Computed values

When an O atom (bonded to 3 Ga; 3.56 Å from the defect) at interstitial H (charge -1; as H on metal; nearest metals Ga at 1.5 Å, Ga at 2.8 Å, Ga at 3.0 Å, Ga at 3.3 Å and In at 3.4 Å) in a-InGaO (In:Ga = 1:2) is calculated with HSE06 on r²SCAN geometries (remark: such values missed their lab check; a learned potential made the glass; usually not the lowest form at this charge), the ¹⁷O QCC (C_Q) is 6.14 MHz.

When an O atom (bonded to 2 In and 1 Zn; 3.13 Å from the defect) at an O vacancy holding one H (charge +1; as H on metal; the missing O was bonded to 3 In; nearest metals In at 2.1 Å, In at 2.2 Å, In at 2.6 Å, Ga at 2.7 Å and Ga at 3.2 Å) in amorphous oxide with a metal composition of In:Ga:Zn = 2:1:3 is calculated with LAK on r²SCAN geometries (remark: such values missed their lab check; a learned potential made the glass), the ¹⁷O QCC (C_Q) is 2.82 MHz.

When an O atom (bonded to 2 Ga and 1 Zn; 3.84 Å from the defect) at an O vacancy holding two H (charge +2; as one H on metal and a hydroxyl; the missing O was bonded to 3 Ga; nearest metals Ga at 1.8 Å, Ga at 2.0 Å, Ga at 2.2 Å, Ga at 3.1 Å and Zn at 3.6 Å) in a-GaZnO (Ga:Zn = 5:1) is calculated with r²SCAN (remark: such values missed their lab check; a learned potential made the glass), the ¹⁷O QCC (C_Q) is 5.32 MHz and the quadrupole asymmetry parameter η is 0.39.

When an O atom (bonded to 2 In and 1 Ga at 1.83 to 2.09 Å) in amorphous oxide with a metal composition of In:Ga:Zn = 2:3:1 (sample 5, generated by quenching, no defect introduced) is calculated with LAK on r²SCAN geometries (remark: such values missed their lab check; a learned potential made the glass), the ¹⁷O QCC (C_Q) is 4.93 MHz.

We ran r²SCAN on an O atom (bonded to 1 Ga and 2 Zn; 3.42 Å from the defect) at an O vacancy holding one H (charge -1; as H on metal; the missing O was bonded to 1 In, 1 Ga and 2 Zn; nearest metals In at 2.0 Å, Zn at 2.0 Å, Zn at 2.1 Å, Ga at 2.2 Å and Zn at 3.4 Å) in amorphous oxide with a metal composition of In:Ga:Zn = 1:1:2 (remark: such values missed their lab check; a learned potential made the glass; metals trap two of the electrons, and in HSE06 such forms are almost never as stable as charge +1) and found that its ¹⁷O QCC (C_Q) is 4.49 MHz and its quadrupole asymmetry parameter η is 0.29.

When an O atom (bonded to 1 In, 1 Ga and 2 Zn; 3.31 Å from the defect) at an O vacancy holding two H (charge 0; as two H on metals; the missing O was bonded to 3 In and 1 Ga; nearest metals Ga at 1.9 Å, In at 2.3 Å, In at 2.4 Å, In at 2.8 Å and Zn at 3.3 Å) in low-density amorphous InGaZnO$_{4}$ (5.53 g/cm³) is calculated with r²SCAN (remark: such values missed their lab check; a learned potential made the glass; includes a lasting rearrangement of the glass), the ¹⁷O QCC (C_Q) is 3.57 MHz and the quadrupole asymmetry parameter η is 0.41.

When an O atom (bonded to 2 Ga and 1 Zn at 1.82 to 2.05 Å) in a-GaZnO (Ga:Zn = 2:1) (sample 6, generated by quenching, no defect introduced) is calculated with r²SCAN with semicore states (remark: such values missed their lab check; a learned potential made the glass), the ¹⁷O QCC (C_Q) is -4.93 MHz.

We ran r²SCAN on an O atom (bonded to 2 In and 2 Zn; 3.69 Å from the defect) at interstitial H (charge -1; as H on metal; nearest metals Zn at 1.6 Å, Zn at 1.7 Å, Zn at 2.9 Å, Zn at 3.1 Å and Zn at 3.2 Å) in amorphous In-Ga-Zn oxide (In:Ga:Zn = 1:3:6) (remark: such values missed their lab check; a learned potential made the glass; usually not the lowest form at this charge; includes a lasting rearrangement of the glass) and found that its ¹⁷O QCC (C_Q) is -1.87 MHz and its quadrupole asymmetry parameter η is 0.24.